| Crystal | Space group | Case | Theory | Result | measured |
|---|---|---|---|---|---|
| AgF2 (silver fluoride) | No. 64 | +1% equibiaxial strain in (010) | rVV10 | DOS within ~0.2 eV of EF 0.620 states/eV per atom; energy relative to the unstrained structure 1.101 meV atom⁻¹; average of the two in-plane principal stresses (tension taken as positive) 1.301 GPa | - |
| SnGeO3 | No. 63 | - | PBEsol+D3(BJ) | calculated smallest valence-to-conduction band gap at the same k-point 0.620 eV | - |
| Al7P5As2 | R3m | - | GGA-PBEsol | formation energy -0.5 eV per atom | - |
| orthorhombic GeTe | - | under 1 GPa pressure | rev-vdW-DF2 | absorption edge at α = 10 μm⁻¹ 0.579 eV; reflectivity at 589 nm 81.07 %; extinction coefficient at 589 nm 6.621; refractive index n (λ = 193 nm) 1.797; extinction coefficient at 193 nm 2.101 | GeTe (R3m) at ambient pressure: refractive index = 6 (polycrystal, 298 K, zero-frequency limit, electronic part only) |